Calculated properties

Task: estimate the a learned potential, on slabs that it relaxed and DFT didn't result for CsMgMnO6Sb (space group P-1, triclinic).
Answer: area-weighted surface energy of the Wulff shape (MLIP-relaxed slabs, no DFT relaxation) 0.77 J/m2, area fraction of the dominant facet family in the Wulff shape (MLIP-relaxed slabs, no DFT relaxation) 23 %, Wulff shape flatness (MLIP-relaxed slabs, no DFT relaxation) 1.01, Wulff shape elongation (MLIP-relaxed slabs, no DFT relaxation) 1.58 and Wulff shape sphericity (MLIP-relaxed slabs, no DFT relaxation) 0.90

Q: What does a learned potential, on slabs that it relaxed and DFT didn't give for Be2Hf2PbTe2 (space group Cmmm, orthorhombic)?
A: The area-weighted surface energy of the Wulff shape (MLIP-relaxed slabs, no DFT relaxation) is 0.64 J/m2, the area fraction of the dominant facet family in the Wulff shape (MLIP-relaxed slabs, no DFT relaxation) is 54 %, the Wulff shape flatness (MLIP-relaxed slabs, no DFT relaxation) is 2.96, the Wulff shape elongation (MLIP-relaxed slabs, no DFT relaxation) is 1.04 and the Wulff shape sphericity (MLIP-relaxed slabs, no DFT relaxation) is 0.76.

Q: What does a learned potential, on slabs that it relaxed and DFT didn't give for KBa6TiRu4O18 (space group P-3m1) (face: (0 0 1))?
A: The area-weighted surface energy of the Wulff shape (MLIP-relaxed slabs, no DFT relaxation) is 0.74 J/m2, the area fraction of the dominant facet family in the Wulff shape (MLIP-relaxed slabs, no DFT relaxation) is 47 %, the Wulff shape flatness (MLIP-relaxed slabs, no DFT relaxation) is 1.96, the Wulff shape elongation (MLIP-relaxed slabs, no DFT relaxation) is 1, the Wulff shape sphericity (MLIP-relaxed slabs, no DFT relaxation) is 0.83 and the Wulff area fraction of {001} from slabs relaxed with a machine-learned potential and not with DFT is 47 %.

Q: What does a learned potential, on slabs that it relaxed and DFT didn't give for PbS (space group P63/mmc)?
A: The area-weighted surface energy of the Wulff shape (MLIP-relaxed slabs, no DFT relaxation) is 0.43 J/m2, the area fraction of the dominant facet family in the Wulff shape (MLIP-relaxed slabs, no DFT relaxation) is 53 %, the Wulff shape flatness (MLIP-relaxed slabs, no DFT relaxation) is 1, the Wulff shape elongation (MLIP-relaxed slabs, no DFT relaxation) is 1.08 and the Wulff shape sphericity (MLIP-relaxed slabs, no DFT relaxation) is 0.96.

Q: What does a learned potential, on slabs that it relaxed and DFT didn't give for O8TlV3 (space group P21/m, monoclinic)?
A: The area-weighted surface energy of the Wulff shape (MLIP-relaxed slabs, no DFT relaxation) is 0.43 J/m2, the area fraction of the dominant facet family in the Wulff shape (MLIP-relaxed slabs, no DFT relaxation) is 30 %, the Wulff shape flatness (MLIP-relaxed slabs, no DFT relaxation) is 1.73, the Wulff shape elongation (MLIP-relaxed slabs, no DFT relaxation) is 1.06 and the Wulff shape sphericity (MLIP-relaxed slabs, no DFT relaxation) is 0.88.

Q: What does a learned potential, on slabs that it relaxed and DFT didn't give for CaCoGe (space group P4/nmm, tetragonal)?
A: The area-weighted surface energy of the Wulff shape (MLIP-relaxed slabs, no DFT relaxation) is 0.96 J/m2, the area fraction of the dominant facet family in the Wulff shape (MLIP-relaxed slabs, no DFT relaxation) is 43 %, the Wulff shape flatness (MLIP-relaxed slabs, no DFT relaxation) is 1.91, the Wulff shape elongation (MLIP-relaxed slabs, no DFT relaxation) is 1 and the Wulff shape sphericity (MLIP-relaxed slabs, no DFT relaxation) is 0.86.

Q: What does a learned potential, on slabs that it relaxed and DFT didn't give for chalcopyrite AuInTe2 (face: (0 0 1))?
A: The area-weighted surface energy of the Wulff shape (MLIP-relaxed slabs, no DFT relaxation) is 0.35 J/m2, the area fraction of the dominant facet family in the Wulff shape (MLIP-relaxed slabs, no DFT relaxation) is 55 %, the Wulff shape flatness (MLIP-relaxed slabs, no DFT relaxation) is 1, the Wulff shape elongation (MLIP-relaxed slabs, no DFT relaxation) is 1.32, the Wulff shape sphericity (MLIP-relaxed slabs, no DFT relaxation) is 0.91 and the Wulff area fraction of {001} from slabs relaxed with a machine-learned potential and not with DFT is 0.00 %.

Task: estimate the a learned potential, on slabs that it relaxed and DFT didn't result for F30In4Li2NaRh5 (space group P-3, trigonal).
Answer: area-weighted surface energy of the Wulff shape (MLIP-relaxed slabs, no DFT relaxation) 0.75 J/m2, area fraction of the dominant facet family in the Wulff shape (MLIP-relaxed slabs, no DFT relaxation) 46 %, Wulff shape flatness (MLIP-relaxed slabs, no DFT relaxation) 1.82, Wulff shape elongation (MLIP-relaxed slabs, no DFT relaxation) 1 and Wulff shape sphericity (MLIP-relaxed slabs, no DFT relaxation) 0.83

Task: estimate the a learned potential, on slabs that it relaxed and DFT didn't result for KNOTi (space group P4/nmm, tetragonal) (face: (0 0 1)).
Answer: area-weighted surface energy of the Wulff shape (MLIP-relaxed slabs, no DFT relaxation) 0.59 J/m2, area fraction of the dominant facet family in the Wulff shape (MLIP-relaxed slabs, no DFT relaxation) 64 %, Wulff shape flatness (MLIP-relaxed slabs, no DFT relaxation) 3.27, Wulff shape elongation (MLIP-relaxed slabs, no DFT relaxation) 1, Wulff shape sphericity (MLIP-relaxed slabs, no DFT relaxation) 0.70 and Wulff area fraction of {001} from slabs relaxed with a machine-learned potential and not with DFT 64 %

Task: estimate the a learned potential, on slabs that it relaxed and DFT didn't result for BaO15Tl3V5 (space group P-1, triclinic).
Answer: area-weighted surface energy of the Wulff shape (MLIP-relaxed slabs, no DFT relaxation) 0.40 J/m2, area fraction of the dominant facet family in the Wulff shape (MLIP-relaxed slabs, no DFT relaxation) 35 %, Wulff shape flatness (MLIP-relaxed slabs, no DFT relaxation) 1.3, Wulff shape elongation (MLIP-relaxed slabs, no DFT relaxation) 1.54 and Wulff shape sphericity (MLIP-relaxed slabs, no DFT relaxation) 0.86

Task: estimate the a learned potential, on slabs that it relaxed and DFT didn't result for GeO8Zr3 (space group I-42m, tetragonal).
Answer: area-weighted surface energy of the Wulff shape (MLIP-relaxed slabs, no DFT relaxation) 1.76 J/m2, area fraction of the dominant facet family in the Wulff shape (MLIP-relaxed slabs, no DFT relaxation) 32 %, Wulff shape flatness (MLIP-relaxed slabs, no DFT relaxation) 1.08, Wulff shape elongation (MLIP-relaxed slabs, no DFT relaxation) 1 and Wulff shape sphericity (MLIP-relaxed slabs, no DFT relaxation) 0.96

Task: estimate the a learned potential, on slabs that it relaxed and DFT didn't result for La4Ni13 (space group R-3m, rhombohedral).
Answer: area-weighted surface energy of the Wulff shape (MLIP-relaxed slabs, no DFT relaxation) 1.27 J/m2, area fraction of the dominant facet family in the Wulff shape (MLIP-relaxed slabs, no DFT relaxation) 44 %, Wulff shape flatness (MLIP-relaxed slabs, no DFT relaxation) 2.06, Wulff shape elongation (MLIP-relaxed slabs, no DFT relaxation) 1 and Wulff shape sphericity (MLIP-relaxed slabs, no DFT relaxation) 0.86

Task: estimate the a learned potential, on slabs that it relaxed and DFT didn't result for Sr4Ta4O13(O2) (space group Cm).
Answer: area-weighted surface energy of the Wulff shape (MLIP-relaxed slabs, no DFT relaxation) 1.00 J/m2, area fraction of the dominant facet family in the Wulff shape (MLIP-relaxed slabs, no DFT relaxation) 45 %, Wulff shape flatness (MLIP-relaxed slabs, no DFT relaxation) 1.97, Wulff shape elongation (MLIP-relaxed slabs, no DFT relaxation) 1.13 and Wulff shape sphericity (MLIP-relaxed slabs, no DFT relaxation) 0.84

Task: estimate the a learned potential, on slabs that it relaxed and DFT didn't result for La3Pb2Pd3 (space group P63/mcm, hexagonal) (face: (0 0 1)).
Answer: area-weighted surface energy of the Wulff shape (MLIP-relaxed slabs, no DFT relaxation) 0.96 J/m2, area fraction of the dominant facet family in the Wulff shape (MLIP-relaxed slabs, no DFT relaxation) 34 %, Wulff shape flatness (MLIP-relaxed slabs, no DFT relaxation) 1.09, Wulff shape elongation (MLIP-relaxed slabs, no DFT relaxation) 1, Wulff shape sphericity (MLIP-relaxed slabs, no DFT relaxation) 0.96 and Wulff area fraction of {001} from slabs relaxed with a machine-learned potential and not with DFT 4 %

Q: What does a learned potential, on slabs that it relaxed and DFT didn't give for K3Se4Ta (space group Pmn21, orthorhombic)?
A: The area-weighted surface energy of the Wulff shape (MLIP-relaxed slabs, no DFT relaxation) is 0.20 J/m2, the area fraction of the dominant facet family in the Wulff shape (MLIP-relaxed slabs, no DFT relaxation) is 64 %, the Wulff shape flatness (MLIP-relaxed slabs, no DFT relaxation) is 1.04, the Wulff shape elongation (MLIP-relaxed slabs, no DFT relaxation) is 1.58 and the Wulff shape sphericity (MLIP-relaxed slabs, no DFT relaxation) is 0.85.

Q: What does a learned potential, on slabs that it relaxed and DFT didn't give for Fe5La3O12 garnet?
A: The area-weighted surface energy of the Wulff shape (MLIP-relaxed slabs, no DFT relaxation) is 1.48 J/m2, the area fraction of the dominant facet family in the Wulff shape (MLIP-relaxed slabs, no DFT relaxation) is 32 %, the Wulff shape flatness (MLIP-relaxed slabs, no DFT relaxation) is 1, the Wulff shape elongation (MLIP-relaxed slabs, no DFT relaxation) is 1 and the Wulff shape sphericity (MLIP-relaxed slabs, no DFT relaxation) is 0.97.

Task: estimate the a learned potential, on slabs that it relaxed and DFT didn't result for Ge8KSb4Te4Zr8 (space group Cmmm, orthorhombic).
Answer: area-weighted surface energy of the Wulff shape (MLIP-relaxed slabs, no DFT relaxation) 0.61 J/m2, area fraction of the dominant facet family in the Wulff shape (MLIP-relaxed slabs, no DFT relaxation) 66 %, Wulff shape flatness (MLIP-relaxed slabs, no DFT relaxation) 4.26, Wulff shape elongation (MLIP-relaxed slabs, no DFT relaxation) 1 and Wulff shape sphericity (MLIP-relaxed slabs, no DFT relaxation) 0.67

Q: What does a learned potential, on slabs that it relaxed and DFT didn't give for YAlO3 (space group Pnma)?
A: The area-weighted surface energy of the Wulff shape (MLIP-relaxed slabs, no DFT relaxation) is 1.86 J/m2, the area fraction of the dominant facet family in the Wulff shape (MLIP-relaxed slabs, no DFT relaxation) is 51 %, the Wulff shape flatness (MLIP-relaxed slabs, no DFT relaxation) is 1.03, the Wulff shape elongation (MLIP-relaxed slabs, no DFT relaxation) is 1.05 and the Wulff shape sphericity (MLIP-relaxed slabs, no DFT relaxation) is 0.94.

Q: What does a learned potential, on slabs that it relaxed and DFT didn't give for monoclinic LiVO3 (space group C2/c)?
A: The area-weighted surface energy of the Wulff shape (MLIP-relaxed slabs, no DFT relaxation) is 0.49 J/m2, the area fraction of the dominant facet family in the Wulff shape (MLIP-relaxed slabs, no DFT relaxation) is 47 %, the Wulff shape flatness (MLIP-relaxed slabs, no DFT relaxation) is 1.04, the Wulff shape elongation (MLIP-relaxed slabs, no DFT relaxation) is 1.28 and the Wulff shape sphericity (MLIP-relaxed slabs, no DFT relaxation) is 0.90.

Q: What does a learned potential, on slabs that it relaxed and DFT didn't give for GeNi4O6 (space group Pmma, orthorhombic)?
A: The area-weighted surface energy of the Wulff shape (MLIP-relaxed slabs, no DFT relaxation) is 0.90 J/m2, the area fraction of the dominant facet family in the Wulff shape (MLIP-relaxed slabs, no DFT relaxation) is 57 %, the Wulff shape flatness (MLIP-relaxed slabs, no DFT relaxation) is 2.68, the Wulff shape elongation (MLIP-relaxed slabs, no DFT relaxation) is 1.01 and the Wulff shape sphericity (MLIP-relaxed slabs, no DFT relaxation) is 0.73.

Task: estimate the a learned potential, on slabs that it relaxed and DFT didn't result for NdCoSiF (space group P4/nmm) (face: (0 0 1)).
Answer: area-weighted surface energy of the Wulff shape (MLIP-relaxed slabs, no DFT relaxation) 1.45 J/m2, area fraction of the dominant facet family in the Wulff shape (MLIP-relaxed slabs, no DFT relaxation) 28 %, Wulff shape flatness (MLIP-relaxed slabs, no DFT relaxation) 1.42, Wulff shape elongation (MLIP-relaxed slabs, no DFT relaxation) 1, Wulff shape sphericity (MLIP-relaxed slabs, no DFT relaxation) 0.93 and Wulff area fraction of {001} from slabs relaxed with a machine-learned potential and not with DFT 24 %

Task: estimate the a learned potential, on slabs that it relaxed and DFT didn't result for Co6NbTe3 (space group P63/m, hexagonal).
Answer: area-weighted surface energy of the Wulff shape (MLIP-relaxed slabs, no DFT relaxation) 0.89 J/m2, area fraction of the dominant facet family in the Wulff shape (MLIP-relaxed slabs, no DFT relaxation) 32 %, Wulff shape flatness (MLIP-relaxed slabs, no DFT relaxation) 1, Wulff shape elongation (MLIP-relaxed slabs, no DFT relaxation) 1.51 and Wulff shape sphericity (MLIP-relaxed slabs, no DFT relaxation) 0.94

Task: estimate the a learned potential, on slabs that it relaxed and DFT didn't result for orthorhombic YFeO3 (space group Pnma).
Answer: area-weighted surface energy of the Wulff shape (MLIP-relaxed slabs, no DFT relaxation) 1.58 J/m2, area fraction of the dominant facet family in the Wulff shape (MLIP-relaxed slabs, no DFT relaxation) 58 %, Wulff shape flatness (MLIP-relaxed slabs, no DFT relaxation) 1.01, Wulff shape elongation (MLIP-relaxed slabs, no DFT relaxation) 1.04 and Wulff shape sphericity (MLIP-relaxed slabs, no DFT relaxation) 0.93

Q: What does a learned potential, on slabs that it relaxed and DFT didn't give for DyFeSi (space group P4/nmm, tetragonal) (face: (0 0 1))?
A: The area-weighted surface energy of the Wulff shape (MLIP-relaxed slabs, no DFT relaxation) is 1.44 J/m2, the area fraction of the dominant facet family in the Wulff shape (MLIP-relaxed slabs, no DFT relaxation) is 45 %, the Wulff shape flatness (MLIP-relaxed slabs, no DFT relaxation) is 1.86, the Wulff shape elongation (MLIP-relaxed slabs, no DFT relaxation) is 1, the Wulff shape sphericity (MLIP-relaxed slabs, no DFT relaxation) is 0.86 and the Wulff area fraction of {001} from slabs relaxed with a machine-learned potential and not with DFT is 45 %.